DFT results

HSE06 predicts that the arsenic–silicon complex (As_Ge–Si_Ge) in rutile GeO2 (P4_2/mnm) (charge 0, spin 1/2, about C2v symmetry, nucleus: O with 2 Ge at 1.86 to 1.88 Å and 1 As at 1.95 Å, 1.95 Å from the atom with the most spin, mean of 2 alike) (remark: this charge is never the stable one) has a Np↑ − Np↓ in the atom's PAW sphere of 0.054 electrons.
HISS gives an N vacancy with added 2 H near the interface of Al2SiO5 on GaN(0001) (1.5 Å into the GaN from interface 1, the Ga face, (0001), of GaN against Al2SiO5) (remark: one site in one model; a metastable level in HSE06; its depth differs with its charge; the same calculation in HSE06 missed its lab check) an E(+1/0) − EV, with EV of GaN of 3.71 eV and an E(0/-1) − EV, with EV of GaN of 3.49 eV.
r²SCAN+rVV10 predicts that the reaction Ga* + F* + Si(CH3)3(OCH3)(g) → Ga(OCH3)* + SiF(CH3)3(g) at a top Ga atom (originally bonded to 6 F) on six-coordinated surface site of GaF3(01-12) (2.01 nm² cell) (remark: not checked against measurements; a state may be metastable) has a ligand-uptake reaction energy of -0.77 eV.
r²SCAN+rVV10 gives the reaction Sb(CH3)3(g) → Sb(CH3)2* + CH3* (dissociative adsorption) at the two atoms of one dimer (bare Si and bare Si) on otherwise passivated Si(001)-(2×1):H surface (2.36 nm² cell) a d_Sb–Si (newly formed bond, final state) of 2.60 Å and a d_C–Si (newly formed bond, final state) of 1.89 Å.
r²SCAN+rVV10 gives SiH3(NMe2) adsorbed on fluorinated rutile SnO2(110), with 4.7 terminal F and 4.7 bridging F per nm² (coverage 0.78 per nm², intact) (remark: the gap nearly closes, so it's sensitive to the cell and method; at best metastable, as a reacted form is lower in r2SCAN+rVV10) a nonlocal dispersion contribution to the adsorption energy of -0.33 eV.
r²SCAN on r²SCAN+rVV10 geometries predicts that a surface Ga atom (bonded to 3 N, and to F of the adsorbate; 0.2 Å above the adsorbate-free surface's top heavy atom; one of 3 alike) beside reacted NF3 (split into N2 (with N from the slab, on Ga) and 3 × F (on Ga)) on bare GaN(10-10) surface (coverage 1.01 per nm²) (remark: other products may be lower) has a ground-state q_Bader(Ga) of 1.78 e, a Ga Bader charge (core-hole state, incl. hole charge) of 2.10 e and a range of initial-state Ga 2p3/2 core-level shifts among like atoms (max − min) of 0.11 eV.
HSE06-D3(BJ)//r²SCAN+rVV10 predicts that the reaction O-ZrI3* + H2O → O-ZrI2(OH)* + HI (co-reactant's ligand exchange; following O-H* + ZrI4 → O-ZrI3* + HI; the grafted Zr is bonded to one O and one OH of the surface) on (101) face of α-cristobalite (SiO2) bearing 4.9 single silanols (≡Si–OH) per square nanometre (1.63 nm² cell) (remark: r2SCAN+rVV10 missed its lab check on barriers) has an E_act (adsorbed reactants → TS) of 1.27 eV, an ETS relative to the separated reactants of 0.19 eV, a reverse activation barrier Ea,r with respect to the adsorbed products of 0.46 eV and an overall energy barrier including desorption (largest rise from any state to a subsequent one) of 1.38 eV.
PBEsol predicts that Ni at the Σ13 (31-40) symmetric tilt grain boundary about [0001] in hcp Ru (one solute atom per 0.83 nm²) (remark: the same calculation in r2SCAN missed its lab check) has a minimum segregation energy over all sites, relative to a substitutional site in bulk Ru (negative if bound) of -0.66 eV.
PBE0-D3(BJ)//ωB97X-D3(BJ) gives the homogeneous gas-phase protolytic reaction between TaHBr4 and H2 producing TaH2Br3 and HBr (remark: the same calculation in ωB97M-V missed its lab check on transition metals' reaction enthalpies) a molar reaction enthalpy ΔrH at T = 298 K of 131.8 kJ mol⁻¹.
r²SCAN+rVV10 predicts that an antiparallel bilayer of boron phosphide in Ab Ac stacking (sites lettered from the bottom, anions in capitals) (remark: not checked against measurements) has an energy relative to Ab Ba stacking of -5.72 meV per unit cell and an interlayer distance between facing atomic planes of 3.964 Å.
r²SCAN+rVV10 predicts that Mn on Zn's site in ZnTe (F-43m) has an unpaired electron count at charge 0 of 5 and a Mn local moment for q = 0 (PAW sphere) of 4.34 μB.
rev-vdW-DF2 on r²SCAN+rVV10 geometries predicts that one Pb atom on substrate-free monolayer 1H-MoSe2 with one vacant Mo site (remark: not checked against measurements; a trap on the path costs more to leave; leaving the opening costs more) has a trans-sheet penetration energy barrier measured from the as-landed position of 0.92 eV.
RPBE on r²SCAN geometries predicts that beryllium diffusion by exchange with a vacancy in NbN (P-6m2) (on N's site, paired with a vacancy of N) (remark: the same calculation in r2SCAN missed its lab check) has an extrinsic diffusion activation energy (fixed vacancy concentration) of 2.49 eV.
r²SCAN+rVV10 gives InMe3 adsorbed on hydroxylated MgO(111), with 13.1 bridging OH per nm² (coverage 1.09 per nm², intact) a shortest adsorbate–surface In–O distance of 2.28 Å and a maximum change in In–C bond length upon adsorption of 0.035 Å.
RPBE on rescaled r²SCAN geometries gives an isolated 0.57 nm thick (001) slab of TaP (I4_1md) (4 atomic layers, unlike faces with the top one Ta-terminated, with 9 O atoms/nm² adsorbed in an ordered layer on the top face, 300 K, current along the more conductive in-plane <100> axis) (remark: not checked against measurements; for the clean film: functionals differ widely on its moments) a ballistic conductance normalized to the clean-film value in the same crystallographic direction of 0.814.
HSE06+rVV10 on r²SCAN+rVV10 geometries gives one Cd atom on free-standing pristine monolayer GaS (where it lands, in a periodic sheet of 64 atoms) a HOMO level, with the atom-side vacuum level as zero of -5.78 eV and a lowest unoccupied level relative to vacuum on the atom side of -3.65 eV.
harmonic transition-state theory on optB88-vdW//rev-vdW-DF2 gives the bond-breaking step NH3* → NH2* + hydrogen adatom on molybdenum (321) with a preadsorbed NH density of 14.4 nm⁻² (1.11 nm² cell) (remark: the same calculation in rev-vdW-DF2 missed its lab check on clean surfaces' barriers; the search may have missed a lower arrangement of the layer; any barrier to entering the layer is left out) a log10(sr) at 300 °C, with sr the reactive sticking coefficient without blocking by the layer of -1.2.
r²SCAN+rVV10 gives 5-atom Fe cluster on the Cu(111) surface (lowest flat-lying form) a shortest Fe-Fe bond length in the cluster of 2.35 Å, a shortest adsorbate–Cu(surface) distance of 2.41 Å, a Q_Bader of the cluster of 0.94 e, a sum of the Hirshfeld spin moments of the cluster atoms of 16.1 μB and an E_adh (vs. isolated cluster at its as-adsorbed geometry, positive if bound) of 9.40 eV.
HSE06 (partly with r²SCAN force constants) + T-matrix and Boltzmann transport predicts that interstitial As in wurtzite AlN (P63mc) (neutral, 1 unpaired electron, 1e20 defects/cm³, averaged over directions) (remark: the same calculation in r2SCAN missed its lab check; leaves out scattering by the defect's spin or reorientation) has a lattice thermal conductivity at 300 K with defect scattering from force-constant changes only (defect mass neglected) of 134 W/(m·K).
RPBE//rev-vdW-DF2 gives the reaction Ni(CH2CHCH2)(Cp)* → Ni(CH2CHCH2)* + (Cp)* on Si-terminated NiSi2(111) precovered with 5.2 CH3 per nm² (1.15 nm² cell) (remark: DFT didn't follow the whole path; the reactant is unbound in this method, so this means little) a reaction barrier measured from the adsorbed reactant of 0.50 eV.
rev-vdW-DF2//r²SCAN+rVV10 gives the reaction Sb (second layer) + Ge (top layer) → Sb (top layer) + Ge (second layer) (direct exchange between the top two layers; the two bonded atoms swap places directly, with no adatom or vacancy to help) on clean Ge(001)-2×1 (2.56 nm² cell) (remark: not checked against measurements; a bare dimer is flat rather than buckled in some state; the reference surface relaxed to a lower form) an energy barrier from a local minimum to a saddle point, largest along the path of 0.94 eV and an Ea,rev (largest minimum-to-saddle rise) of 1.45 eV.
r²SCAN ΔSCF on r²SCAN+rVV10 geometries gives a surface N atom (bonded to H and 2 Si; donating an H bond to N; level with the adsorbate-free surface's top heavy atom) beside reacted acetic acid (split into C2H3O2 (on Si) and H (on N)) on bare β-Si3N4(10-10) (coverage 0.76 per nm²) (remark: its lab check passed, but had no case like this; other products may be lower) a N 1s binding energy (referenced to the vacuum level of the adsorbate-free surface, calibrated to one measured line) of 403.19 eV, a N 1s BE shift from the substrate signal of -0.33 eV, an initial-state component of the N 1s binding energy shift with respect to the substrate line of -0.74 eV and a final-state contribution to the N 1s core-level shift relative to the substrate peak of 0.41 eV.
HSE06 predicts that Ga on Hf's site next to Si on Hf's site in HfZrO4 (Pc) (polar orthorhombic phase, Hf and Zr in alternate (001) planes, charge 0, spin 1/2, about C1 symmetry, nucleus: Ga with 4 O at 1.89 to 1.96 Å, part of the defect, 2.89 Å from the atom with the most spin) (remark: a lower, rearranged state exists; the isotropic part lacks core polarization) has a Fermi contact term for ⁶⁹Ga of -6.66 MHz and a Ga-69 dipolar hyperfine constant A_dip (A∥ = A_iso + 2A_dip) of 0.43 MHz.
DD-r²SCAN gives rhodium incorporated on the titanium sublattice in antiferrodistortive TiSrO3 (net spin 3 μB at charge +2 and 2 μB at charge +1) (remark: depends on the cell's size; may include a distortion of the host itself; such values missed their lab check) an E_rel (q = +2, from the q = +1 geometry) of 0.76 eV, a Huang-Rhys parameter for charge state +2, from the relaxed geometry of charge state +1 of 16, an energy of the effective phonon mode at charge +2, 1D configuration coordinate for the +2/+1 transition of 34 meV, an E_rel (q = +1, from the q = +2 geometry) of 0.82 eV, a Huang-Rhys parameter for charge state +1, from the relaxed geometry of charge state +2 of 16 and an energy of the effective phonon mode at charge +1, 1D configuration coordinate for the +2/+1 transition of 40 meV.
harmonic transition-state theory on r²SCAN+rVV10//rev-vdW-DF2 predicts that the reaction Ir(EtCp)(cod)* → Ir(cyclo[C(CHCH3)CHCHCHCH])(cod)* + H* on Ir(211) precovered with 7.7 CO per nm² (1.82 nm² cell, cod: 1,5-cyclooctadiene) (remark: the same calculation in rev-vdW-DF2 missed its lab check on clean surfaces' barriers; any barrier to entering the layer is left out; may be too fast, as any rise to the separated fragments isn't counted) has a log10(sr) at 300 °C, with sr the reactive sticking coefficient without blocking by the layer of 0.0.
HSE06 predicts that vanadium (V, which isn't a vacancy) on Hf's site in monoclinic HfO2 (P21/c) (charge -2, spin 3/2, about C1 symmetry, nucleus: O with 3 Hf at 2.07 to 2.12 Å, 2.67 Å from the atom with the most spin) has a Np↑ − Np↓ in the atom's PAW sphere of 0.012 electrons.
LC-ωPBE-D3(BJ)/SMD//B3LYP-D4 predicts that the aqueous cleavage of the Si-Ge bond of Si(OH)F2-GeH3 (a cluster model of SiGe) by OH⁻ (3 further explicit waters, etchant at 1 mol/L, associative path) (remark: this method missed its lab check; ωB97M-V's barriers for Ge and SiGe are far above those from measured etch rates) has an overall free-energy barrier ΔG‡ (25 °C, largest climb from the reactants or any earlier minimum) of 47.7 kJ mol⁻¹ and a log10(k_Eyring/s⁻¹) per bond at 25 °C with 1 mol/L etchant of 4.4.
RPBE predicts that the carbon–carbon complex (C_S–C_S) in 2H-WS2 (2H polytype, at the measured lattice, charge -1, D3h symmetry, local vibrational mode: the highest of 5, shared by the defect's C and C, 2-fold degenerate) has a harmonic frequency of 707 cm^-1.
ωB97M-V//ωB97X-D3(BJ) predicts that the gas-phase dissociative electron attachment e⁻ + PMe2(NiPr2) → PMe2 + NiPr2⁻ (remark: not checked against measurements) has a 0 K thermochemical threshold energy of 2.24 eV.
scalar-relativistic r²SCAN predicts that an isolated pair of neutral Ta and Hg atoms (lowest electronic state found, spin-unrestricted) has a S² expectation value at an internuclear distance of 2.8 Å of 3.80.
RPBE//rev-vdW-DF2 predicts that AlI3 adsorbed on Al-terminated θ-CuAl2(001) precovered with 2.2 dmap per nm² (1.83 nm² cell, dmap: 1-dimethylamino-2-propoxide) (remark: the same calculation in rev-vdW-DF2 missed its lab check on clean surfaces; the surface itself rearranges) has an E_ads (negative if bound) of -0.22 eV.
r²SCAN+rVV10 on rescaled r²SCAN geometries gives migration of the fluorine interstitial in Hf (P6_3/mmc) (remark: not checked against measurements) an activation barrier for 3D migration neglecting zero-point vibrational energy of 1.53 eV and a migration energy Em for three-dimensional diffusion including r2SCAN ZPE of 1.53 eV.